Computed values

HSE06 run on tetragonal Ca-Mg-Y compound CaMg5Y4 [P4/mmm, no. 123] finished: theoretical bandgap = 0.0 eV
LDA run on Cu-Zn-Al compound CuZn2Al, slab cut parallel to the (100) plane, roughly 9 angstroms thick, using the ordered phase's crystallographic axes finished: theoretical bandgap = 0.0 eV